Crystal; System; Functional; Remark; High-frequency dielectric constant along a; ion-clamped dielectric constant along b; Electronic (ion-clamped) permittivity along c
SrTiO3 (perovskite, 8 f.u. cell, 4 Ba in place of Sr, 4 Hf in place of Ti); Cc (No. 9), one stress-free SQS cell, pseudocubic setting with a ≤ b ≤ c; PBEsol on r2SCAN+rVV10 geometries; this method missed its lab check; 5.18; 5.16; 5.16
perovskite SrTiO3 with 3 Nd for Sr and 3 Al for Ti in 8 formula units; one quasi-random cell, stress-free, space group P1, pseudocubic axes a ≤ b ≤ c; PBEsol on r2SCAN+rVV10 geometries; this method missed its lab check; 5.50; 5.58; 5.46